First-principles data

* Y3FeSi3 (C2/m): DFT-r2SCAN largest sphere-integrated spin magnetisation 2.39 μ_B
* SrFeOS (P21/m): DFT-r2SCAN largest sphere-integrated spin magnetisation 3.21 μ_B
* Ba2FeS3 (Pnma): r2SCAN+rVV10 largest sphere-integrated spin magnetisation 3.19 μ_B, energy of the lowest competing magnetic order relative to the lowest altermagnetic order -28 meV per magnetic atom
* Eu3Ge4Ir4 (I-43m, No. 217): DFT-r2SCAN largest sphere-integrated spin magnetisation 6.76 μ_B
* Ba3MnS5 (I4/mcm): r2SCAN+rVV10 largest sphere-integrated spin magnetisation 2.69 μ_B
* Fe2IrPt2 (Immm): DFT-r2SCAN largest sphere-integrated spin magnetisation 3.33 μ_B
* Y3MnGa3Ge2 (P-62m): DFT-r2SCAN largest sphere-integrated spin magnetisation 3.41 μ_B
* Ca2FeNi3P4 (P-4m2, No. 115): DFT-r2SCAN largest sphere-integrated spin magnetisation 2.62 μ_B